Computed values

Calculations on monoclinic Mg₆NbV₂Pb₃ [#12] with DFT (PBEsol) yield a mean density of states in a window of roughly ±0.4 eV centred on EF of 0.689 states/eV per atom, a spin polarization near the Fermi level of 29.95 %, a GH of 37.13 GPa, an aggregate Young's modulus Y (VRH) of 93.32 GPa, a maximum atom-resolved spin moment of 2.473 Bohr magnetons and a VRH Poisson's ratio of 0.257.
With DFT (PBEsol), we obtain for Zn2SiO4-V [Imma] a computed smallest direct gap of 2.411 eV. When Zn2SiO4 (willemite, R-3) is measured, the band gap is 5.4 eV.
Calculations on tetragonal CaRuCoSi₂ [#119] with DFT (r2SCAN) yield a c-axis resistivity–mean free path product of 10.97 10⁻¹⁶ Ω m².
Calculations on monoclinic ordered MgS₀.₄Se₀.₂Te₀.₄ [#8] with DD-RSH-CAM+SOC yield a computed band gap of 3.4 eV.
Calculations on Sr2AlNbO6 [I4/m] with PET-OMAD-S (machine-learned potential) yield an atomic volume of 12 Å3/atom.
With RPA@r2SCAN, we obtain for Ta2SiC [Immm] a formation energy per atom of -0.2 eV atom⁻¹.
Calculations on rhombohedral ordered Ba₀.₅Sr₀.₅SeO₃ [#148] (uniaxially strained by +1.5% along [11̄00]) with HSE06+BSE yield a binding energy of the lowest Q = 0 exciton of 1.294 eV, an EX (lowest bright state) of 4.543 eV and a refractive index n at 589 nm with electron-hole interaction of 1.895.
Calculations on orthorhombic MgZn₂Se₂Te [#36] with DFT-LDA (remark: doubtful: it includes the strain energy of another functional's geometry) yield a formation energy per atom of -0.7 eV atom⁻¹.
With DFT (r2SCAN), we obtain for orthorhombic NbWTiC₃ [#38] an atomic volume of 11 Å3/atom.
With hybrid DFT (HSE06), we obtain for V5Pd [Cmmm] an atomic volume of 13 Å3/atom.
Calculations on tetragonal MgHf₂Sn [#123] with DFT (PBEsol) yield a Debye temperature derived from elastic moduli of 277.5 K.
With r2SCAN+D3(BJ)-ATM, we obtain for LaBi2O4Br [P4/mmm] (+0.8% uniaxial strain along [100]) (remark: without LO-TO splitting) an ω_max(Γ) of 513 1/cm.